Calculated properties

At the r2SCAN meta-GGA level, the Li-Sn pair (Liᵢ–Sn_Ge) in diamond-cubic germanium (Fd-3m, cubic) (at the measured lattice, charge +1, C2v symmetry, local vibrational mode: the highest of 3) shows an isotope shift of the harmonic wavenumber (⁶Li in place of ⁷Li at the defect's Li) of 25.8 cm-1.
According to r2SCAN meta-GGA, the vacancy-Si pair (V_In–Si_In) in CuAu-I ordered GaInAs₂ (In and Ga in alternate (001) planes (the real alloy is mostly random), charge -1, Cs symmetry, local vibrational mode: the 3rd highest of 3) (remark: a nearby empty level may soften the modes too much) has an isotope shift of the harmonic wavenumber (³⁰Si in place of ²⁸Si at the defect's Si) of -9.2 cm-1.
According to r2SCAN meta-GGA, the N-Ca pair (N_O–Ca_Y) in cubic yttrium oxide (Ia-3, cubic) (charge +3, C1 symmetry, local vibrational mode: the 2nd highest of 3, an asymmetric O-N-O stretch) (remark: its lab check passed, but had no case like this) has an isotope shift of the harmonic wavenumber (¹⁵N in place of ¹⁴N at the defect's N) of -18.2 cm-1.
At the r2SCAN meta-GGA level, the H-H pair (Hᵢ–Hᵢ) in rhombohedral lanthanum aluminate (charge +2, Ci symmetry, local vibrational mode: the 4th highest of 5, shared by the defect's H and H) shows an isotope shift of the harmonic wavenumber (D in place of H at both of the defect's H) of -323.2 cm-1 and a harmonic H/D wavenumber ratio (D in place of H at both of the defect's H) of 1.400.
At the r2SCAN meta-GGA level, the complex formed by a vanadium-for-Si substitution and C on the Si site in 4H-silicon carbide (P6₃mc, hexagonal) (4H polytype, charge +1, Cs symmetry, local vibrational mode: the 3rd highest of 6 found about its light atoms, in a phonon gap) (remark: its lab check passed, but had no case like this; the defect has a further local mode, which wasn't calculated) shows an isotope shift of the harmonic wavenumber (¹³C in place of ¹²C at the defect's C) of -2.8 cm-1 and an isotope shift of the harmonic wavenumber (¹³C in place of ¹²C at a C 1.68 Å from the defect's C) of -4.8 cm-1.
According to r2SCAN meta-GGA, the Ga-B pair (Ga_Al–B_Al) in wurtzite aluminum nitride (charge +1, C1 symmetry, local vibrational mode: the 2nd highest of 2) has an isotope shift of the harmonic wavenumber (¹⁰B in place of ¹¹B at the defect's B) of 27.8 cm-1.
At the r2SCAN meta-GGA level, the Si-Li pair (Si_Ga–Li_Ga) in monoclinic gallium oxide (charge +1, at a 4-fold site of Ga, C1 symmetry, local vibrational mode: the 3rd highest of 3, mainly a stretch of O-Si) (remark: its lab check passed, but had no case like this; may lie within the host's longitudinal optical band) shows an isotope shift of the harmonic wavenumber (³⁰Si in place of ²⁸Si at the defect's Si) of -6.5 cm-1.
According to r2SCAN meta-GGA, Si on Sb's site next to interstitial H in zinc-blende GaSb (F-43m) (charge 0, C3v symmetry, local vibrational mode: the highest of 4, mainly a stretch of Si-H) (remark: rough, as the stretch pulls hard on its neighbours) has an isotope shift of the harmonic wavenumber (D in place of the defect's H) of -542.7 cm-1 and a harmonic H/D wavenumber ratio (D in place of the defect's H) of 1.402.
According to r2SCAN meta-GGA, the H-Al pair (Hᵢ–Al_La) in A-type lanthanum oxide (charge -1, Cs symmetry, local vibrational mode: the 7th highest of 7, mainly a stretch of O-Al) (remark: its lab check passed, but had no case like this) has an isotope shift of the harmonic wavenumber (¹⁸O in place of ¹⁶O at an O 1.81 Å from the defect's Al) of -12.1 cm-1.
At the r2SCAN meta-GGA level, the S-C pair (S_As–C_As) in cubic gallium arsenide (charge 0, Cs symmetry, local vibrational mode: the highest of 3, mainly a stretch of Ga-C) shows an isotope shift of the harmonic wavenumber (¹³C in place of ¹²C at the defect's C) of -21.5 cm-1.
According to r2SCAN meta-GGA, H in an interstitial position (Hᵢ) in cubic scandium oxide (Ia-3, cubic) (charge -1, C3 symmetry, local vibrational mode: the highest of 2, 2-fold degenerate) has an isotope shift of the harmonic wavenumber (D in place of the defect's H) of -348.8 cm-1 and a harmonic H/D wavenumber ratio (D in place of the defect's H) of 1.387.
At the r2SCAN meta-GGA level, the Li-Al pair (Li_Zn–Al_Zn) in wurtzite zinc oxide (charge 0, Cs symmetry, local vibrational mode: the 5th highest of 10, in a phonon gap) (remark: its lab check passed, but had no case like this) shows an isotope shift of the harmonic wavenumber (¹⁸O in place of ¹⁶O at an O 1.96 Å from the defect's Li) of -1.7 cm-1.
At the r2SCAN meta-GGA level, the C-C pair (C_As–C_As) in zincblende boron arsenide (charge 0, Cs symmetry, local vibrational mode: the 8th highest of 12 found about its light atoms, in a phonon gap) (remark: its lab check passed, but had no case like this; the structure may be metastable in r2SCAN; a nearby empty level may soften the modes too much; further local modes may be missing) shows an isotope shift of the harmonic wavenumber (¹³C in place of ¹²C at both of the defect's C) of -6.0 cm-1.
At the r2SCAN meta-GGA level, the O-H pair (Oᵢ–Hᵢ) in ferroelectric orthorhombic hafnium oxide (charge -1, at a 3-fold site of O, C1 symmetry, local vibrational mode: the highest of 3, mainly a stretch of O-H) (remark: rough, as the stretch pulls hard on its neighbours) shows an isotope shift of the harmonic wavenumber (D in place of the defect's H) of -893.2 cm-1, a harmonic H/D wavenumber ratio (D in place of the defect's H) of 1.375 and an isotope shift of the harmonic wavenumber (¹⁸O in place of ¹⁶O at the defect's O) of -10.3 cm-1.
At the r2SCAN meta-GGA level, C on O's site in HfZrO4 (Pc) (polar orthorhombic phase, Hf and Zr in alternate (001) planes, charge +3, at a 4-fold site of O, C1 symmetry, local vibrational mode: the 2nd highest of 2, an asymmetric O-C-O stretch) (remark: its lab check passed, but had no case like this) shows an isotope shift of the harmonic wavenumber (¹³C in place of ¹²C at the defect's C) of -25.5 cm-1.
According to r2SCAN meta-GGA, a P-for-S substitution (P_S) in zincblende zinc sulfide (F-43m, cubic) (charge +3, C1 symmetry, local vibrational mode: the 2nd highest of 4 found about its light atoms, mainly a stretch of S-P) (remark: the defect has a further local mode, which wasn't calculated; the cell may be too small) has an isotope shift of the harmonic wavenumber (³⁴S in place of ³²S at an S 2.19 Å from the defect's P) of -5.1 cm-1.